Simulation summary

With r2SCAN meta-GGA, we obtain for ScZrNiIr [F-43m] an Ir 5d PDOS per atom integrated over occupied states of 8.0 and an EF-referenced center of mass of the occupied Ir 5d partial DOS of -3.50 eV. With r2SCAN meta-GGA, we obtain for U2MnCo3Si4 [P-4m2] a U 6d PDOS per atom integrated over occupied states of 3.1, an EF-referenced center of mass of the occupied U 6d partial DOS of -3.28 eV, a U 5f PDOS per atom integrated over occupied states of 2.8, an EF-referenced center of mass of the occupied U 5f partial DOS of -0.77 eV, a Mn 3d PDOS per atom integrated over occupied states of 5.7 and an EF-referenced center of mass of the occupied Mn 3d partial DOS of -2.73 eV. With r2SCAN meta-GGA, we obtain for Nb5Rh6Cu [Immm] a Nb 4d PDOS per atom integrated over occupied states of 4.1, an EF-referenced center of mass of the occupied Nb 4d partial DOS of -2.73 eV, a Rh 4d PDOS per atom integrated over occupied states of 8.2, an EF-referenced center of mass of the occupied Rh 4d partial DOS of -3.08 eV, a Cu 3d PDOS per atom integrated over occupied states of 9.7 and an EF-referenced center of mass of the occupied Cu 3d partial DOS of -2.77 eV. With r2SCAN meta-GGA, we obtain for Sr2YScS4 [P2/m] an Y 4d PDOS per atom integrated over occupied states of 2.1, a Sc 3d PDOS per atom integrated over occupied states of 1.8, an EF-referenced center of mass of the occupied Sc 3d partial DOS of -3.22 eV, a S 3p PDOS per atom integrated over occupied states of 5.0 and an EF-referenced center of mass of the occupied S 3p partial DOS of -4.91 eV. Calculations on Ti2Pt9Sb [P4/mmm] with r2SCAN meta-GGA yield a Ti 3d PDOS per atom integrated over occupied states of 2.7, an EF-referenced center of mass of the occupied Ti 3d partial DOS of -3.48 eV, a Pt 5d PDOS per atom integrated over occupied states of 9.0, an EF-referenced center of mass of the occupied Pt 5d partial DOS of -3.96 eV, a Sb 5s PDOS per atom integrated over occupied states of 1.7 and an EF-referenced center of mass of the occupied Sb 5s partial DOS of -10.63 eV. Calculations on MnRuRhAl [F-43m] with r2SCAN meta-GGA yield a Mn 3d PDOS per atom integrated over occupied states of 5.5, an EF-referenced center of mass of the occupied Mn 3d partial DOS of -2.81 eV, a Ru 4d PDOS per atom integrated over occupied states of 7.6, an EF-referenced center of mass of the occupied Ru 4d partial DOS of -2.43 eV, a Rh 4d PDOS per atom integrated over occupied states of 8.4 and an EF-referenced center of mass of the occupied Rh 4d partial DOS of -2.97 eV. Calculations on Ba8IrAgAu2 [P2/m] with r2SCAN meta-GGA yield an Au 5d PDOS per atom integrated over occupied states of 9.9 and an EF-referenced center of mass of the occupied Au 5d partial DOS of -4.85 eV. With r2SCAN+rVV10, we obtain for Tl3PuSb2Se6 [C2/m] a Tl 6s PDOS per atom integrated over occupied states of 1.9, a centre of gravity of the occupied Tl 6s states with respect to the top of the valence band of -4.81 eV, a Tl 6p PDOS per atom integrated over occupied states of 1.0, a Pu 6d PDOS per atom integrated over occupied states of 2.1, a Pu 5f PDOS per atom integrated over occupied states of 5.3 and a centre of gravity of the occupied Pu 5f states with respect to the top of the valence band of -0.52 eV.